LDA predicts that 2H-WTe2 (space group P63/mmc) (-0.8% uniaxial strain along [0001]) has a cell volume per atom of 24.0 Å³/atom.
r2SCAN gives tetragonal YInN$_{2}$ (space group I4$_{1}$/amd, tetragonal) a cell volume per atom of 13.7 Å³/atom.